Calculations on Mn2NbAl (space group Fm-3m) with PBEsol yield an energy of formation of -0.23 eV per atom.

Calculations on NiN2O2F4 (space group C2/m) with r2SCAN+rVV10 yield a lead of parallel spins over the best other order of -71 meV per magnetic atom.

Calculations on SrSb2Te4 (space group P3_121) with r2SCAN+rVV10 yield an energy of formation of -0.62 eV per atom.

With r²SCAN, we obtain for Bi4IrO9 (space group R3) a volume of 14.0 Å³ per atom.